TaMoCo₄ [F4̄3m] / PET-OMat-S (machine-learned potential) / lowest optical-branch frequency at the BZ center (negative for an imaginary mode) -32.11 cm⁻¹
ordered Rb₀.₅Li₀.₅I₀.₅Br₀.₅ [R3m] / SevenNet-l3i5+D3(BJ) (machine-learned potential) / lowest optical-branch frequency at the BZ center (negative for an imaginary mode) 47.48 cm⁻¹
Al₄GaP₇N₁₂ [P3m1] / PBEsol / lowest optical-branch frequency at the BZ center (negative for an imaginary mode) -699.6 cm⁻¹
BaSeTe [Cc] / MACE-MPA-0 (machine-learned potential) / lowest optical-branch frequency at the BZ center (negative for an imaginary mode) 29.98 cm⁻¹
ScAl₃O₆ [Cm] / MACE-MPA-0+D3(BJ) (machine-learned potential) / lowest optical-branch frequency at the BZ center (negative for an imaginary mode) 87.25 cm⁻¹
ZnCdGaSc3O8 [R3m] / r2SCAN+D3(BJ) / lowest optical-branch frequency at the BZ center (negative for an imaginary mode) 114.5 cm⁻¹
Sr2ZrSnO6 [C2/m] / SevenNet-0 (machine-learned potential) / lowest optical-branch frequency at the BZ center (negative for an imaginary mode) 74.64 cm⁻¹
YGaN₂ [R3̄m] / rev-vdW-DF2 / lowest optical-branch frequency at the BZ center (negative for an imaginary mode) 68.29 cm⁻¹
ordered LiTa₀.₅Nb₀.₅O₃ [P4mm] / SevenNet-l3i5+D3(BJ) (machine-learned potential) / lowest optical-branch frequency at the BZ center (negative for an imaginary mode) 51.78 cm⁻¹
CaHfO₂S [P4/mmm], external pressure of 3 GPa / SevenNet-l3i5 (machine-learned potential) / lowest optical-branch frequency at the BZ center (negative for an imaginary mode) -212.7 cm⁻¹
Co₇AuIn₄ [P2/m] / MACE-MPA-0 (machine-learned potential) / lowest optical-branch frequency at the BZ center (negative for an imaginary mode) 54.39 cm⁻¹
Hf₃Ge₃N₈ [R3] / PET-MAD-S 1.6 (machine-learned potential) / lowest optical-branch frequency at the BZ center (negative for an imaginary mode) 65.09 cm⁻¹
FeS2 [Pnnm], on the lattice of FeSe2 / PET-OMat-S (machine-learned potential) / lowest optical-branch frequency at the BZ center (negative for an imaginary mode) 143.8 cm⁻¹
In₄NAsSb₂ [R3m] / MACE-MPA-0 (machine-learned potential) / lowest optical-branch frequency at the BZ center (negative for an imaginary mode) 23.19 cm⁻¹
InAlO3 [P63/mmc] / PBEsol / lowest optical-branch frequency at the BZ center (negative for an imaginary mode) 91.79 cm⁻¹
MgZnSe2 [P3m1], +0.8% biaxial strain in the (0001) plane / PBEsol / lowest optical-branch frequency at the BZ center (negative for an imaginary mode) 51.01 cm⁻¹
Hf₅C₂N₃ [C2/m] / MACE-MPA-0 (machine-learned potential) / lowest optical-branch frequency at the BZ center (negative for an imaginary mode) 107.3 cm⁻¹
Ca2ZnAs2 [I4/mmm] / PET-OMAD-S (machine-learned potential) / lowest optical-branch frequency at the BZ center (negative for an imaginary mode) 37.63 cm⁻¹
TaNiAl₂ [Fm3̄m] / MACE-MPA-0 (machine-learned potential) / lowest optical-branch frequency at the BZ center (negative for an imaginary mode) 111.6 cm⁻¹
In₄NP₂As [R3m] / GFN1-xTB (tight binding) / lowest optical-branch frequency at the BZ center (negative for an imaginary mode) 19.71 cm⁻¹
SrCd₂As₂ [P3̄m1], with the lattice vectors of SrCd₂Sb₂ / LDA / lowest optical-branch frequency at the BZ center (negative for an imaginary mode) 55.05 cm⁻¹
MgLaInO4 [I4mm] / SevenNet-0 (machine-learned potential) / lowest optical-branch frequency at the BZ center (negative for an imaginary mode) -178.2 cm⁻¹
WN₂ [P6₃/mmc], -1.2% axial strain in the [0001] direction / PBE / lowest optical-branch frequency at the BZ center (negative for an imaginary mode) 120.2 cm⁻¹ / mean electronic dielectric constant ε_∞ 14.12 / n_avg (long-wavelength limit, mean over directions) 3.758
ZrTi3O8 [P2], at 10 GPa / MACE-MPA-0 (machine-learned potential) / lowest optical-branch frequency at the BZ center (negative for an imaginary mode) 73.90 cm⁻¹